Q: What does r2SCAN give for Pt3Pd2Sc4 (space group C2/m)?
A: The bare intraband plasma frequency ħω_p is 3.53 eV, the minimum Drude plasma frequency over polarization directions is 3.33 eV, the lowest plasmon excitation energy is 11.46 eV, the Q_LSP (−ε′/ε″) at 633 nm is 0.07, the opaque-surface solar absorptance α_sol is 44 % and the luminous transmittance T_lum for a 10 nm thin film is 37 %.

Task: estimate the HSE06 result for GaNaF4 (space group Pbcn).
Answer: theoretical minimum vertical gap between the valence and conduction bands 7.88 eV and theoretical electronic band gap Eg with SOC included 7.87 eV

Q: What does r2SCAN give for PtPdBaGe2 (space group I-4m2)?
A: The nearest-neighbour Pd–Ge distance is 2.51 Å, the nearest-neighbour Pt–Ge distance is 2.51 Å and the nearest-neighbour Ba–Ge distance is 3.56 Å.

Task: estimate the r²SCAN+rVV10 result for BaS (space group Pm-3m).
Answer: B/G 1.94, longitudinal wave velocity 4.16 km s⁻¹, transverse sound velocity 2.30 km s⁻¹, average elastic wave velocity vm 2.56 km s⁻¹, ΘD 252 K and minimum phonon thermal conductivity 0.53 W/mK

Task: estimate the r2SCAN result for Rh2NiMn (space group P4/mmm).
Answer: volume-normalised absorption cross-section of a small spherical particle in water over 400–700 nm 11 μm²/μm³ and volume-normalised absorption cross-section of a small spherical particle in water over 700–1350 nm 2.7 μm²/μm³

Task: estimate the r²SCAN+rVV10 result for SnAuTe4 (space group P2/m).
Answer: average interband dielectric loss factor ε″ over the 800–2500 nm band 18

Q: What does r2SCAN give for Ti4Sn2C (space group I4/mmm)?
A: The imaginary part of the interband dielectric function at 3 eV is 18 and the imaginary part of the interband dielectric function at 5 eV is 12.

Task: estimate the r2SCAN result for W2NiIr (space group Pmm2).
Answer: volume-normalised absorption cross-section of a small spherical particle in water over 400–700 nm 9.0 μm²/μm³ and volume-normalised absorption cross-section of a small spherical particle in water over 700–1350 nm 4.4 μm²/μm³